Calculated properties

Ir(111), with a quarter layer of O in fcc hollows (2×2), Si atom (in Cl2Si; bonded to 2 Cl, and to O and Ir of the surface) of reacted Si2Cl6 (split into Cl2Si (on Ir and O), Cl3OSi (with O from the slab, on Ir) and Cl (on Ir)), coverage 0.98 per nm²; RPBE ΔSCF on r2SCAN+rVV10 geometries (remark: its lab check passed, but had no case like this; other products may be lower); core-level Si 2p3/2 binding energy (from the Fermi level, calibrated to one measured line) 101.42 eV
gaseous trimethoxy(methyl)silane (SiMe(OMe)3), Si atom (bonded to 3 O and C), molecule in vacuo; RPBE ΔSCF on r2SCAN+rVV10 geometries; core-level Si 2p3/2 binding energy (from the vacuum level, calibrated to one measured line) 107.15 eV; core-level Si 2p3/2 binding-energy shift (relative to Si bonded to 4 H in gaseous SiH4) 0.05 eV
α-cristobalite SiO2(101) with 4.9 single silanols per nm², Si atom (in C6H14NSi; bonded to N and 2 C, and to O of the surface) of the adsorbed product of the step O-H* + SiMe3(NC4H8) → O-SiMe2(NC4H8)* + CH4, coverage 0.61 per nm²; r2SCAN ΔSCF on r2SCAN+rVV10 geometries (remark: its lab check passed, but had no case like this; the product may have lower forms); core-level Si 2p3/2 binding energy (from the vacuum level of the adsorbate-free surface, calibrated to one measured line) 106.98 eV; core-level Si 2p3/2 binding-energy shift (relative to the substrate's own line) -1.67 eV; initial-state part of the Si 2p3/2 shift (relative to the substrate's own line) -1.34 eV; final-state (screening) part of the Si 2p3/2 shift (relative to the substrate's own line) -0.33 eV
bare CoSi2(111), ending in a Si-Co-Si trilayer, surface Si atom (bonded to 3 Co, and to O of the adsorbate; level with the adsorbate-free surface's top heavy atom) beside intact adsorbed NO, coverage 0.91 per nm²; PBEsol ΔSCF on r2SCAN+rVV10 geometries (remark: its lab check passed, but had no case like this); core-level Si 2p3/2 binding energy (from the Fermi level, calibrated to one measured line) 99.66 eV; core-level Si 2p3/2 binding-energy shift (relative to the substrate's own line) 0.09 eV
bare TiN(100), Si atom (bonded to 3 H and N; one of 2 alike) of intact adsorbed trisilylamine, coverage 0.86 per nm²; PBEsol ΔSCF on r2SCAN+rVV10 geometries (remark: its lab check passed, but had no case like this; at best metastable, as a reacted form is lower); core-level Si 2p3/2 binding energy (from the Fermi level, calibrated to one measured line) 101.98 eV
bare C54-TiSi2(001), surface Si atom (bonded to 2 Si and 4 Ti, and to B of the adsorbate; level with the adsorbate-free surface's top heavy atom) beside intact adsorbed BF3, coverage 0.64 per nm²; r2SCAN ΔSCF on r2SCAN+rVV10 geometries (remark: its lab check passed, but had no case like this; the thin slab distorts; the surface is metastable, as it has a lower form); core-level Si 2p3/2 binding energy (from the Fermi level, calibrated to one measured line) 98.80 eV; core-level Si 2p3/2 binding-energy shift (relative to the substrate's own line) -0.17 eV; initial-state part of the Si 2p3/2 shift (relative to the substrate's own line) -0.22 eV; final-state (screening) part of the Si 2p3/2 shift (relative to the substrate's own line) 0.05 eV
bare Si(100), with buckled dimers (p(2×2)), surface Si atom (bonded to 3 Si, and to N of the adsorbate; 0.3 Å below the adsorbate-free surface's top heavy atom) beside the adsorbed product of the step HfCp(NMe2)3 → Hf(C5H5)(NMe2)2* + NMe2*, coverage 0.85 per nm²; HSE06 ΔSCF on r2SCAN+rVV10 geometries (remark: its lab check passed, but had no case like this; the product may have lower forms); core-level Si 2p3/2 binding energy (from the vacuum level of the adsorbate-free surface, calibrated to one measured line) 105.02 eV; core-level Si 2p3/2 binding-energy shift (relative to the substrate's own line) 0.72 eV
NiSi(010) (clean surface, Pnma indexing, b = shortest axis), surface Si atom (bonded to 4 Ni and Si, and to Si of the adsorbate; 0.1 Å above the adsorbate-free surface's top heavy atom) beside intact adsorbed SiH2Cl2, coverage 0.89 × 10¹⁴ cm⁻²; PBEsol ΔSCF on r2SCAN+rVV10 geometries (remark: its lab check passed, but had no case like this; the thin slab distorts; the surface is metastable, as it has a lower form; at best metastable, as a reacted form is lower); core-level Si 2p3/2 binding energy (from the Fermi level, calibrated to one measured line) 99.40 eV; core-level Si 2p3/2 binding-energy shift (relative to the substrate's own line) -0.37 eV
surface-hydroxylated m-ZrO2(-111) (4.5 OH_br/nm²), Si atom (in Cl3Si; bonded to 3 Cl, and to O of the surface) of the adsorbed product of the step O-H* + SiCl4 → O-SiCl3* + HCl, coverage 0.75 × 10¹⁴ cm⁻²; HSE06 ΔSCF on r2SCAN+rVV10 geometries (remark: its lab check passed, but had no case like this; the product may have lower forms); core-level Si 2p3/2 binding energy (from the vacuum level of the adsorbate-free surface, calibrated to one measured line) 108.10 eV
Ru(0001), with a full layer of H in fcc hollows, Si atom (in C9H24NO3Si, which has no bond to the surface; bonded to 3 O and C) of reacted (3-aminopropyl)triethoxysilane (turned into C9H24NO3Si (with H from the slab, with no bond to the surface)), coverage 0.63 per nm²; PBEsol ΔSCF on r2SCAN+rVV10 geometries (remark: its lab check passed, but had no case like this; other products may be lower; the hole is probably overscreened in this small cell); core-level Si 2p3/2 binding energy (from the Fermi level, calibrated to one measured line) 102.44 eV
pristine Co(0001), Si atom (in H5NSi3; bonded to 2 H and N, and to 3 Co of the surface; one of 2 alike) of reacted trisilylamine (split into H8NSi3 (on Co) and H (on Co)), coverage 1.19 × 10¹⁴ cm⁻²; RPBE ΔSCF on r2SCAN+rVV10 geometries (remark: its lab check passed, but had no case like this; other products may be lower); core-level Si 2p3/2 binding energy (from the Fermi level, calibrated to one measured line) 100.08 eV
hydroxyl-covered (0001) face of alpha-Al2O3 bearing 15.3 bridged OH groups per square nanometre, Si atom (bonded to 2 F, and to O of the surface) of intact adsorbed SiF2, coverage 0.73 × 10¹⁴ cm⁻²; PBEsol ΔSCF on r2SCAN+rVV10 geometries (remark: its lab check passed, but had no case like this); core-level Si 2p3/2 binding energy (from the vacuum level of the adsorbate-free surface, calibrated to one measured line) 106.15 eV